DFT results

With GGA-PBEsol, we obtain for the lithium lutetium tantalum oxide LiLu2TaO6 (space group P21/c) a Debye temperature (elastic) of 375.3 K. Calculations on Al2SSe2 (space group I41md) with PET-OMAD-S+D3(BJ) (machine-learned potential) yield a Debye temperature (elastic) of 262.6 K. Calculations on SrZrPbO5 (space group P-1) with GGA-PBEsol yield a Debye temperature (elastic) of 319.1 K. With GGA-PBEsol, we obtain for Zr4CB3 (space group P2/m) a Debye temperature (elastic) of 570.8 K. Calculations on SiMoO5 (space group C2/c) with SevenNet-0 (machine-learned potential) yield a Debye temperature (elastic) of 445.9 K. Calculations on Sc2In2AlN5 (space group R3m) with GGA-PBEsol yield a Debye temperature (elastic) of 644.3 K. With optB88-vdW, we obtain for Rb2SeI4 (space group I4/mmm) a Debye temperature (elastic) of 115.9 K. Calculations on AlB2As2Sb (space group Imm2) with PET-OMAD-S (machine-learned potential) yield a Debye temperature (elastic) of 433.4 K. Calculations on the beryllium strontium arsenide Be2SrAs2 (space group P-3m1) with SOGGA yield a Debye temperature (elastic) of 358.2 K. Calculations on La2Rh intermetallic (space group R-3m) with GGA-PBEsol (remark: doubtful: it relaxed to a cell whose proportions differ from the given one's by over 8%) yield a Debye temperature (elastic) of 146.2 K. Calculations on NaTlIn2Cl4 (space group P2/m) with GGA-PBEsol yield a Debye temperature (elastic) of 143.2 K. Calculations on Ag3TeF (space group R3) with GGA-PBEsol yield a Debye temperature (elastic) of 154.4 K. Calculations on Pt6ZnGa intermetallic (space group Cmmm) with PET-OMat-S (machine-learned potential) yield a Debye temperature (elastic) of 157.7 K. Calculations on CaSnTeO6 (space group P312) with optPBE-vdW yield a Debye temperature (elastic) of 433.9 K. Calculations on TaWCN (space group Pm) with GGA-PBEsol yield a Debye temperature (elastic) of 628.5 K. With LDA, we obtain for the barium strontium magnesium arsenide BaSrMg4As4 (space group C2/m) a Debye temperature (elastic) of 340.9 K.